DFT (PBE) predicts that a neutral Sn vacancy defect (Vac_Sn) in vacancy-ordered double perovskite cesium tin(IV) chloride (36-atom cell) has a mean radial displacement of the defect's first coordination shell (positive outward) of -0.377 Å and a largest host-atom relaxation distance of 1.952 Å.